First-principles data

Q: What does vdW-DF-cx give for a 2D form of TlAlBr4 (C2/m) (1-layer)?
A: The effective mass of electrons is 0.59 m_0.

Q: What does PBE+D3(BJ) give for SrCaGe (Pnma) (remark: doubtful: it includes the strain energy of another functional's geometry)?
A: The formation energy per atom is -0.7 eV per atom.

Task: estimate the HSE06 result for In3PAsSb(010) (Cm) (d_slab = 8.9 Å).
Answer: ionization potential (IP) 5.3 eV

Q: What does PET-OMAD-S (machine-learned potential) give for CsInI2(10-10) (P-3m1) (d_slab = 17.9 Å)?
A: The surface energy per unit area is 0.1 J/m2.

Q: What does rVV10 give for the (010) surface of CaHfSi2 (Amm2) (10.0 Å film) (remark: doubtful: it includes the strain energy of another functional's geometry)?
A: The surface energy per unit area is 1.6 J/m2.

Q: What does HSE06@PBE give for a 2D form of InGaSeTe (P3m1) (layer count 3) (remark: doubtful)?
A: The ionization potential (IP) is 5.6 eV.

Q: What does r²SCAN give for a neutral P vacancy (VP) (next to 1 Al and 3 Ga) in Ga3AlP4 (Amm2) (32-atom supercell) (remark: doubtful: the moment doesn't fit the electron count, so bands are partly filled on this k-mesh)?
A: The computed widest gap in the density of states around E_F is 0.669 eV and the computed ε(lowest unoccupied) − ε(highest occupied) is 0.000 eV.

Task: estimate the SCAN result for a 2D form of SnGeSe2 (P2_1/m) (layer count 3).
Answer: computed band gap 0.9 eV

Q: What does GGA-PBE give for the (11-20) surface of Be2YN2Br (P-6m2) (4.7 Å film) (remark: doubtful: the cells may differ in a second way, such as a distortion that only some of them made, so their differences needn't come from the stated change)?
A: The ionization potential (IP) is 4.1 eV.

In experiments on HfSiO4 (amorphous), the band gap is 6.0 eV.
Q: What does HSE06@PBE give for HfSiO4 (Pmn21)?
A: The computed widest gap in the density of states around E_F is 4.886 eV and the computed ε(lowest unoccupied) − ε(highest occupied) is 4.886 eV.

In the lab, Pd (Fm-3m) shows a work function of 5.12 eV (given as minus the chemical potential of the bulk metal).
Q: What does optB88-vdW give for face-centered cubic Pd(311) (d_slab = 10.5 Å)?
A: The work function Φ is 5.2 eV.

As measured, Sn3N4 (γ, spinel, Fd-3m) has a band gap of 1.55 eV.
Task: estimate the HSE06@PBE result for β-Sn3N4 (P63/m).
Answer: computed E_g (direct) 1.292 eV